| crystal | space group | system | functional | remark | result |
|---|---|---|---|---|---|
| bixbyite indium oxide | #206 | Zn at an interstitial site, defect charge +2, carrier-phonon scattering not included | HSE06 (partly with r²SCAN force constants) + T-matrix and Boltzmann transport | the same calculation in r2SCAN missed its lab check on dopants that give free carriers; the defect's scattering is probably a little low | 300 K lattice thermal conductivity at a defect density of 1E17 cm-3 12.7 W/m-K; lattice component of the thermal conductivity at 300 K with 1 × 10¹⁸ defects per cm³ 12.7 W/m-K; phonon thermal conductivity at 300 K and a defect density of 1 × 10¹⁹ cm⁻³ 12.0 W/m-K; κ_latt(300 K) at a defect concentration of 1×10²⁰ cm⁻³ 8.85 W/m-K |
| sulfur substituted for silicon at the (110) twin boundary in MnP-structured NiSi | - | area per solute atom of 0.68 nm² | RPBE | not checked against measurements; the fracture surfaces are metastable | ΔW_sep per solute atom (Rice-Wang), solute at the most stable site of either fracture surface, negative for embrittlement -2.29 eV |